[DD-r2SCAN] monoclinic HfO2, H_i–F_i, net magnetization 1 μB (q = +1), 0 μB (q = 0) (remark: such values missed their lab check): effective phonon energy (charge +1, along the +1/0 configuration coordinate) = 28 meV, relaxation energy (charge 0, from the geometry of charge +1) = 1.73 eV, Huang Rhys factor (charge 0, from the geometry of charge +1) = 50, effective phonon energy (charge 0, along the +1/0 configuration coordinate) = 31 meV, emission width at 0 K (electron capture at charge +1) = 0.61 eV